DFT results

Crystal & System & Method & Remark & Result \\
\hline
H/Si(110) & reaction Ga(CH3)3(g) + H* → Ga(CH3)2* + CH4(g) (exchange with a surface group; the two bonds swap partners) at a surface Si atom, in-plane supercell area of 1.25 nm² & transition-state theory on HSE06-D3(BJ)//r2SCAN+rVV10 with a CCSD(T) cluster correction & not checked against measurements & log10(r/s⁻¹) per free site from the gas at 1 Torr and 400 °C -8.4; log10(r/s⁻¹) per free site from the gas at 1 Torr and 600 °C -6.3; log10(r/s⁻¹) per free site from the gas at 1 Torr and 800 °C -5.0; log10(r/s⁻¹) per free site from the gas at 1 Torr and 1000 °C -4.1; log10 k for the surface reaction of the adsorbed reactant (k in s⁻¹, 400 °C) 0.5; log10 k for the surface reaction of the adsorbed reactant (k in s⁻¹, 600 °C) 3.1 \\
low-cristobalite SiO$_{2}$(101) with 4.9 single silanol groups per square nanometre & reaction O-Ru(C5H5)(CO)2* + H2O → O-Ru(OH)(CO)2* + CpH (co-reactant's ligand exchange; following O-H* + RuCpEt(CO)2 → O-Ru(C5H5)(CO)2* + C2H6; the grafted Ru is bonded to one O of the surface), A = 1.63 nm² per surface cell & transition-state theory on RPBE//r2SCAN+rVV10 & r2SCAN+rVV10 missed its lab check on barriers; the products lie above the transition state & log10(rate/s⁻¹) per free site from the gas at 1 Torr, 100 °C -14.6; log10(rate/s⁻¹) per free site from the gas at 1 Torr, 200 °C -11.1; log10(rate/s⁻¹) per free site from the gas at 1 Torr, 300 °C -8.8; log10(rate/s⁻¹) per free site from the gas at 1 Torr, 400 °C -7.1 \\
Si$_{0.5}$Ge$_{0.5}$(100)-(2×1) slab with every dimer atom bonded to a single Cl & etch step Cl2(g) → Cl (held as an anion, near the surface but with no covalent bond to it) + Cl (on the site's own Ge and its neighbour Si), with the surface's Ge-Si (the named bond) parted (the first reaction of Cl2 near the Ge-Si dimer bond of (*Si)2(*SiCl)GeCl), bonded neighbors of one Si in the initial state: Cl (2.04 Å), Ge (2.38 Å), Ge (2.39 Å), Ge (2.46 Å), lateral cell area 1.22 nm² & transition-state theory on rev-vdW-DF2//r2SCAN+rVV10 & r2SCAN+rVV10 missed its lab check on barriers; another bond may react more easily; one random arrangement of the alloy & log10(rate/s⁻¹) per free site, from the gas at 1 Torr and 25 °C -2.7; log10(rate/s⁻¹) per free site, from the gas at 1 Torr and 250 °C -0.5; log10(rate/s⁻¹) per free site, from the gas at 1 Torr and 600 °C 0.8; log10 k (k in s⁻¹) at 25 °C, starting from the adsorbed state 4.3; log10 k (k in s⁻¹) at 250 °C, starting from the adsorbed state 7.5 \\
H-covered diamond(001)-2×1 & reaction CH3(g) + H* → CH4(g) (abstraction by a radical) at a surface C atom, A = 1.01 nm² per surface cell & transition-state theory on ωB97M-V//r2SCAN+rVV10 with a CCSD(T) cluster correction & r2SCAN+rVV10 missed its lab check on barriers & log10(rate/s⁻¹) per free site from the gas at 1 Torr, 700 °C 1.2; log10(rate/s⁻¹) per free site from the gas at 1 Torr, 900 °C 1.7; log10(rate/s⁻¹) per free site from the gas at 1 Torr, 1100 °C 2.1 \\